Computed values

compound  space group  system  theory  E_vac − E_VBM [eV]
In2PSb  No. 122  (110) face, 4.4-Å-thick slab  rMS-RPBEl  5.0
MgBeSe2  I-42d  (110) surface, 8.0 Å film  MS1  6.3
Na2Li2HfO4  C2/m  (001) surface, 12.2 Å film  r²SCAN  4.4
Sr4BaO5  No. 12  (010) face, 5.5-Å-thick slab  PBEsol  2.8
Al5P3Sb2  Imm2  (100) surface, 4.1 Å film  LDA  5.8
In3Al2P3As2  Imm2  (100) surface, 8.2 Å film  sX-LDA  5.5
Al4GaN5  No. 82  (100) face, 3.5-Å-thick slab  LDA  5.7
AlIrBaO6  No. 149  (11-20) face, 7.6-Å-thick slab  HSE06  6.8